Simulation summary

According to band alignment (HSE06, as a correction to r2SCAN), a (201)-oriented Ag2O6PV surface in C2/m (remark: the crystal distorts in a learned potential) has a HSE06 conduction band offset relative to cubic SiC of 0.15 eV, a HSE06 VBO for holes coming from cubic SiC of 1.08 eV and a HSE06 limiting barrier height for carriers from cubic SiC at the most stable facet of 0.15 eV.